DFT results

Q: What does r2SCAN give for BaPb2F6 (space group I4/mmm, tetragonal)?
A: The electronic permittivity is 2.84, the lowest optical vibration at Γ is 42 cm⁻¹, the highest vibration at Γ, with the longitudinal shift is 344 cm⁻¹ and the mean frequency of the polar vibrations is 79 cm⁻¹.

Task: estimate the r2SCAN result for BaGa2O4 (barium gallate) (space group Ama2, orthorhombic).
Answer: volume 16 Å³/atom